[r2SCAN+rVV10 with HSE06 band edges] cubic calcium sulfide (100)/tetragonal barium ditelluride (101) interface: valence band offset Ev(CaS) − Ev(BaTe₂) = -1.03 eV, conduction band offset Ec(CaS) − Ec(BaTe₂) = 1.29 eV
[r2SCAN+rVV10 with HSE06 band edges] triclinic HZO(001) [baddeleyite (001)]/monoclinic bismuth vanadate (010) interface, coincidence cell 2: valence band offset Ev(HfZrO₄) − Ev(BiVO₄) = -0.556 eV, conduction band offset Ec(HfZrO₄) − Ec(BiVO₄) = 1.67 eV
[r2SCAN+rVV10 with HSE06 band edges] cubic MgSe₂(100)/B1 lithium fluoride (100) interface: valence band offset Ev(MgSe₂) − Ev(LiF) = 5.20 eV, conduction band offset Ec(MgSe₂) − Ec(LiF) = -3.99 eV
[r2SCAN+rVV10 with HSE06 band edges] trigonal Ge₂As₂Te₅(0001)/hexagonal molybdenum disulfide (0001) interface: valence band offset Ev(Ge₂As₂Te₅) − Ev(MoS₂) = 0.663 eV, conduction band offset Ec(Ge₂As₂Te₅) − Ec(MoS₂) = -0.332 eV
[r2SCAN+rVV10 with HSE06 band edges] cubic potassium bromide (110)/orthorhombic La₂TiO₅(001) interface: valence band offset Ev(KBr) − Ev(La₂TiO₅) = -0.651 eV, conduction band offset Ec(KBr) − Ec(La₂TiO₅) = -0.229 eV
[r2SCAN+rVV10 with HSE06 band edges] monoclinic indium tantalate (010)/tetragonal barium molybdate (101) interface: valence band offset Ev(InTaO₄) − Ev(BaMoO₄) = 0.0705 eV, conduction band offset Ec(InTaO₄) − Ec(BaMoO₄) = -0.0953 eV
[r2SCAN+rVV10 with HSE06 band edges] cubic praseodymium(III) oxide (110)/tetragonal barium titanate (110) interface (remark: 4f levels left out): valence band offset Ev(Pr₂O₃) − Ev(BaTiO₃) = -0.182 eV, conduction band offset Ec(Pr₂O₃) − Ec(BaTiO₃) = 1.58 eV
[r2SCAN+rVV10 with HSE06 band edges] trigonal neodymium oxyselenide (011̄1)/rhombohedral Ba₃Nb₂O₈(011̄2) interface (remark: 4f levels left out): valence band offset Ev(Nd₂O₂Se) − Ev(Ba₃Nb₂O₈) = 2.63 eV, conduction band offset Ec(Nd₂O₂Se) − Ec(Ba₃Nb₂O₈) = -0.573 eV
[r2SCAN+rVV10 with HSE06 band edges] tetragonal InGaSb₂(100) [zincblende (110)]/cubic indium antimonide (110) interface: valence band offset Ev(InGaSb₂) − Ev(InSb) = 0.0533 eV, conduction band offset Ec(InGaSb₂) − Ec(InSb) = 0.0771 eV
[r2SCAN+rVV10 with HSE06 band edges] orthorhombic La₃TaO₇(110)/cubic gallium arsenide (111)A interface, coincidence cell 2: valence band offset Ev(La₃TaO₇) − Ev(GaAs) = -2.78 eV, conduction band offset Ec(La₃TaO₇) − Ec(GaAs) = 0.838 eV
[r2SCAN+rVV10 with HSE06 band edges] F-43m CdSe(110) on P-3m1 TiS2(0001): valence band offset Ev(CdSe) − Ev(TiS₂) = -0.0538 eV, conduction band offset Ec(CdSe) − Ec(TiS₂) = 0.722 eV
[r2SCAN+rVV10 with HSE06 band edges] cubic strontium sulfide (100)/hexagonal cadmium selenide (101̄0) interface: valence band offset Ev(SrS) − Ev(CdSe) = -0.776 eV, conduction band offset Ec(SrS) − Ec(CdSe) = 1.18 eV
[r2SCAN+rVV10 with HSE06 band edges] orthorhombic silver thiophosphate (010)/tetragonal Cs₂HgO₂(101) interface: valence band offset Ev(Ag₃PS₄) − Ev(Cs₂HgO₂) = -1.54 eV, conduction band offset Ec(Ag₃PS₄) − Ec(Cs₂HgO₂) = -2.65 eV
[r2SCAN+rVV10 with HSE06 band edges] rhombohedral RbYS₂(0001)/tetragonal lead chlorofluoride (001) interface: valence band offset Ev(RbYS₂) − Ev(PbClF) = 4.11 eV, conduction band offset Ec(RbYS₂) − Ec(PbClF) = 3.04 eV
[r2SCAN+rVV10 with HSE06 band edges] Pnnm In4Te3(010) on F-43m ZnS(110): valence band offset Ev(In₄Te₃) − Ev(ZnS) = 1.81 eV, conduction band offset Ec(In₄Te₃) − Ec(ZnS) = -1.13 eV
[r2SCAN+rVV10 with HSE06 band edges] I41/amd HfSiO4(110) on C2/c PrNbO4(010) (remark: 4f levels left out): valence band offset Ev(HfSiO₄) − Ev(PrNbO₄) = -0.123 eV, conduction band offset Ec(HfSiO₄) − Ec(PrNbO₄) = 1.93 eV